Simulation summary

crystal	case	functional	remark	result
otherwise Cl-passivated Si(001)-(2 × 1) surface	reaction SiCl4(g) → SiCl3* + Cl* (dissociative adsorption) at the two atoms of one dimer (bare Si and bare Si), 2.36 nm² cell	transition-state theory on r²SCAN+rVV10	this method missed its lab check on barriers	log10(k/s⁻¹) from the adsorbed state at 800 °C 9.3; log10(k/s⁻¹) from the adsorbed state at 1000 °C 9.8
β-Si₃N₄(0001), surface coverage 6.0 NH₂ nm⁻² and 6.0 NH nm⁻²	reaction N-H* + Hf(NMe2)4 → N-Hf(NMe2)3* + HNMe2 (first ligand exchange), 1.50 nm² cell	transition-state theory on HSE06-D3(BJ)//r²SCAN+rVV10	r2SCAN+rVV10 missed its lab check on barriers	log10(k/s⁻¹) from the adsorbed state at 100 °C 3.9; log10(k/s⁻¹) from the adsorbed state at 200 °C 5.8; log10(k/s⁻¹) from the adsorbed state at 300 °C 7.0; log10(k/s⁻¹) from the adsorbed state at 400 °C 7.8